According to HSE06@PBE, In2SrP2 (space group #194) (+3% uniaxial strain along [0001], other dimensions held) has a theoretical minimum direct energy gap of 1.030 eV.
At the HSE06 hybrid DFT level, a sheet of WMoS4 (+1% biaxial strain in its plane) shows a theoretical minimum direct energy gap of 2.100 eV.
At the GGA-PBE level, rock-salt ScN (space group Fm-3m) (-1.5% biaxial strain in the (001) plane) shows a density of 4.362 g cm⁻³, a ⟨dNN⟩ of 2.221 Å, a shortest N nearest-neighbour distance of 2.221 Å, a longest N–X distance (X = first-shell neighbor) of 2.274 Å and a strain along the (001) plane normal of 0.841 %. Experiment gives unstrained ScN (cubic, Fm-3m) a density of 4.21 g/cm³ (theoretical density).
At the GGA-PBE level, WZn6TeN8 (space group #6) (+2.4% uniaxial strain along [001]) shows an energy relative to the unstrained structure of 3.956 meV/atom and a uniaxial stress (tension positive) of 4.131 GPa.
According to WC, a sheet of HfZrSe2Te2 (remark: doubtful) has a density of states N(E) averaged over approximately EF ± 0.2 eV of 0.147 states/eV per atom.
According to GGA-PBE, AlGaP2 (space group #115) (+1.5% uniaxial strain along [100]) has a minimum optical phonon frequency ω_min at the Γ point (imaginary modes negative) of 123.4 cm⁻¹.
According to PBEsol+D3(BJ), zinc-blende BeS (space group #216) has an atomic volume of 13.5 Å^3/atom.
At the DFT-LDA level, ZrTe2 (space group #164) (+0.5% biaxial strain in the (0001) plane) shows a density of states N(E) averaged over approximately EF ± 0.2 eV of 0.338 states/eV per atom, an average electron speed at the Fermi level of 5.324 10⁵ m/s, an energy relative to the unstrained structure of 0.394 meV/atom and a mean in-plane normal stress in the tension-positive convention of 0.455 GPa.
At the GGA-PBEsol level, Zr2PbBaO6 (space group #25) (-0.8% uniaxial strain along [001]) shows an effective mass of electrons of 0.69 m0.
According to GGA-PBEsol, Ti2SrBaS6 (space group #187) has a density of states N(E) averaged over approximately EF ± 0.2 eV of 0.240 states/eV per atom.
At the vdW-DF-cx level, SnOsSe (space group #31) shows a Debye temperature from elastic constants of 339.2 K.
At the PET-OMat-S (machine-learned potential) level, Sn2CGe (space group #160) shows an atomic volume of 22.7 Å^3/atom.
According to DFT-LDA, Al3TiCo4 (space group #229) has a density of states N(E) averaged over approximately EF ± 0.2 eV of 0.555 states/eV per atom and a largest atomic spin magnetic moment of 0.000 μ_B.
According to mBJ, GeSiO4 (space group #65) has a theoretical bandgap of 4.82 eV.
According to vdW-DF-cx, RhPdCoFe (space group #47) has an atomic volume of 12.8 Å^3/atom.
According to r²SCAN+rVV10, a sheet of WS2 has an IP of 5.96 eV.